Q: What does HSE06 give for monoclinic Cs4P2Se9 in C2/c (remark: relaxed again to a volume 9% larger than its try's, with a line 95% as strong at 356 cm⁻¹)?
A: The frequency ω of the mode with the highest IR intensity at the HSE06 level is 480 cm⁻¹.

Q: What does r2SCAN+U give for Mg2VO3 in C2/m?
A: The ΔEf is -2.7 eV/atom.

Q: What does r2SCAN give for tetragonal La3In4Ge in I4/mcm?
A: The ρ(300 K) is 161 μΩ cm.

Q: What does r2SCAN, from the Fermi surface give for tetragonal Sr3YIr8 in P-4m2?
A: The average unscreened plasma frequency is 2.19 eV.